First-principles data

NbCuSi (space group Pnma), (101) surface | DFT-r2SCAN | specific surface energy 2.33 J m⁻²
rhombohedral GeO8Pd3 (space group #166), (11-23) surface plane | DFT-r2SCAN (remark: may be polar) | specific surface energy 1.51 J m⁻²
Ag3Au3Ge10P12 (space group R3m), (10-10) surface | r2SCAN+rVV10 (remark: may be polar) | specific surface energy 1.02 J m⁻²
Na11AgAl4F24 (space group R3), (02-21) surface | DFT-r2SCAN (remark: perhaps lowered by a distortion) | specific surface energy 0.54 J m⁻²